{"compound": "gaseous NbCl2", "system": "name: niobium dichloride", "method": "ωB97M-V//ωB97X-D3(BJ)", "remark": "a ground state's spin is unsure", "Nb 5s component of the MO hosting the attached electron after geometry relaxation of the anion [%]": 59, "Nb 4d component of the MO hosting the attached electron after geometry relaxation of the anion [%]": 39, "r_rms of the extra electron's orbital in the relaxed anion [Å]": 2.1}